Simulation summary

## NaBiCdO4 [Imma]
r²SCAN results
electrons per atom (filled shells, O 2p): 5.1
band centre from the valence band top (filled shells, O 2p): -2.06 eV

## NiMnIO<sub>6</sub> [C2/c, No. 15]
r²SCAN+U results
field gradient Vzz (Ni): 2.34 ×10²¹ V/m²
field gradient's asymmetry (Ni): 0.12
quadrupole coupling size (Ni): 9.15 MHz
highest NQR line (Ni): 4.59 MHz
field gradient Vzz (Mn): -3.91 ×10²¹ V/m²
field gradient's asymmetry (Mn): 0.55

## Ca2YRh4Sb3 [P-4m2]
r²SCAN results
mean Bader charge (Ca): 1.43 e
mean Bader charge (Y): 1.55 e
mean Bader charge (Rh): -0.94 e
mean Bader charge (Sb): -0.21 e

## Ta<sub>3</sub>MoFe<sub>2</sub> [P4/mmm, No. 123]
r²SCAN results
mean interband ε2 from 800 to 2500 nm: 44